DFT results

At the r2SCAN+D4 level, Sb2Te2Se (space group R3m) shows a ΔH_f of -0.17 eV per atom.